Simulation summary

compound; space group; case; method; remark; result
clean (110) surface of molybdenum; -; "reaction Mo(MeCp)(CO)2(NO) → O* + C8H7MoNO2* (Mo(MeCp)(CO)2(NO) = dicarbonyl(methylcyclopentadienyl)(nitrosyl)molybdenum) at a full inhibitor layer of (dimethylamino)trimethylsilane (bound by SiMe3(NMe2) → SiC5H14N* + ½ H2; 2.0 per nm²), less one molecule per cell,, 1.54 nm² supercell, gas pressure 10 Pa"; transition-state theory on r2SCAN+rVV10; "not checked against measurements; an unconfirmed saddle; with estimated vibrations"; "log₁₀ of the Arrhenius prefactor for the surface reaction starting from the adsorbed state, in s⁻¹, at 250 °C 13.1; log10 of the rate constant from the adsorbed state in s⁻¹ at 250 °C 12.3"
the aqueous cleavage of the Si-Si bond of SiH2(SiH3)-SiH3 (a cluster model of silicon) by water (helped by HF); -; 3 further explicit waters, etchant at 1 mol/L, direct path with no adduct; r2SCAN-D4/SMD//B3LYP-D4; "this method missed its lab check; the change with temperature is unreliable"; lg(k/s⁻¹) per bond from Eyring theory at 80 °C and c(etchant) = 1 mol/L -8.9
pristine ruthenium (0001) substrate; -; "N atom (in C8H20N2Si; bonded to H, C and Si) of reacted SiH2(NHtBu)2 (split into C8H21N2Si (on Ru) and H (on Ru)), adsorbed at an areal density of 0.63/nm²"; RPBE ΔSCF on r2SCAN+rVV10 geometries; "its lab check passed, but had no case like this; other products may be lower"; BE(N 1s) relative to the Fermi edge with single-line experimental calibration 397.87 eV
one K atom on a free-standing 1H-TaS2 sheet with an isolated Ta vacancy; -; at the site with the largest binding energy; rev-vdW-DF2; -; "out-of-plane distance from the centre plane of the sheet 3.92 Å; net atomic charge of K from Bader analysis 0.87 e; local magnetic moment on the K atom from Hirshfeld partitioning 0.00 μ_B; N↑ − N↓ 0 μ_B; r_min(K–S) 3.03 Å"
amorphous mixed oxide of indium, gallium and zinc in the atomic proportions 3:1:1; -; "H atom (neighbours Zn at 1.64 Å (which has 3 O), In at 1.85 Å (5 O); nearest O at 2.36 and 2.66 Å) at an O vacancy holding one H (charge -1; as H on metal; the missing O was bonded to 2 In and 2 Zn; nearest metals Ga at 1.6 Å, In at 1.6 Å, Zn at 2.1 Å, Ga at 3.2 Å and Zn at 3.4 Å)"; LAK on r2SCAN geometries; "such values missed their lab check, which had only other elements; a learned potential made the glass; it may ionize in a larger cell; metals trap two of the electrons, and in HSE06 such forms are almost never as stable as charge +1"; "nuclear quadrupole coupling constant C_Q of ²H 0.092 MHz; quadrupole asymmetry parameter η 0.03"
CuAu-type In0.5Ga0.5As; -; defect pair of an As vacancy defect and H in an interstitial position (v_As–H_i), atomically ordered alloy, global-minimum geometry for each charge state q; HSE06; not checked against measurements; "relaxation volume ΔV_rel of the 0 charge state -9.2 Å³; formation energy sensitivity to equibiaxial tensile strain in the (001) plane for the defect with charge 0, ∂E_form/∂ε 101 meV/%; lower limit over orientations of the formation energy vs. tensile strain slope, [100] uniaxial stress in the tetragonal setting, charge 0 -32 meV/%; max ∂E_form/∂ε for uniaxial stress along tetragonal [100], tension positive, maximum taken over orientations, charge state q = 0 131 meV/%"
α-cristobalite SiO2(101) with 4.9 single silanols per nm²; -; reaction O-H* + SiMe3(NC4H8) → O-SiMe3* + pyrrolidine (first ligand exchange), 1.63 nm² cell; ωB97M-V//r2SCAN+rVV10 with a CCSD(T) cluster correction; "not checked against measurements; includes a rearrangement after desorption; the by-product is still bonded"; desorption energy of the gas-phase product -0.24 eV
amorphous SiO_x (x = 1.75) in a supercell of composition Si40O70; -; reaction Si-O + NH3 → Si-NH2 + H-O of one molecule with one Si-O bond, in the final state, for one site chosen for a low-lying TS (bond length 1.63 Å, attacked Si neighbors: 4 O, leaving O neighbors: 2 Si, Si–O–Si angle: 140°); r2SCAN+rVV10; the glass is a bond-switching model; "net atomic charge on the attacked Si (Bader) 3.23 e; net Bader charge on the departing O -1.46 e; Bader charge of the nitrogen from the molecule -1.66 e; partial charge (Bader) on the transferred H 0.66 e"
Pca21-phase Hf0.5Zr0.5O2 with silicon on 3.12% of its cation sites and charge-uncompensated vacancies on 1.56% of its O sites; -; all stresses relaxed to zero, one SQS model Zr16Hf15SiO63, homogeneous (not domain-wall) switching with polar and spacer layers swapped; PBEsol; not checked against measurements; "transition-state energy for polarization switching, relative to the initial polar state 99.9 meV per formula unit; reaction energy of polarization switching, E_final − E_initial, without dopant rearrangement 7.7 meV per formula unit; half the switched polarization along c 51.2 μC/cm²"
beta-Si3N4; P63/m, No. 176; defect pair of Ge at the Si position and a N vacancy defect (Ge_Si–v_N), charge -3, on the N site with 3 Si at 1.73 to 1.74 Å, atom: Ge with 2 N at 2.23 to 2.24 Å and 2 Si at 2.36 Å, part of the defect; r2SCAN ΔSCF; such values missed their lab check; "Ge 2p core-level shift with respect to Ge_Si in the 0 charge state -4.24 eV; initial-state component of the Ge 2p XPS chemical shift, referenced to germanium substituting for silicon in the 0 charge state -3.66 eV; final-state contribution to the Ge 2p core-level shift relative to Ge on the Si site in charge state 0 -0.58 eV"
an O vacancy near the interface of amorphous SiO2 on amorphous InGaZnO4; -; 3.3 Å into the amorphous InGaZnO4 from interface 1, total charge +1, reaction: H in the O vacancy → the vacancy + H on a nearby anion; r²SCAN; "one path at one site in one model; the reactants have a lower arrangement; only H's modes are counted; not checked against measurements"; "ZPE(TS) − ZPE(initial state), H isotope -0.061 eV; ZPE correction to the forward barrier (D) -0.043 eV; zero-point correction to the reverse barrier with hydrogen -0.188 eV; zero-point energy correction to the reverse barrier for deuterium -0.133 eV; ZPE(final state) − ZPE(initial state), H isotope 0.128 eV; ΔE_ZPE (reaction, D) 0.090 eV"
diffusion of the Ni self-interstitial along the Σ7 (321)[-111] symmetric tilt grain boundary in CsCl-type NiAl; -; -; RPBE; not checked against measurements; segregation energy relative to the same defect in bulk NiAl (negative = favourable) -2.96 eV